First-principles data

* Zr₃SiO₈ (space group R3̄m, #166): DFT (PBEsol) volume 10.4 Å³/atom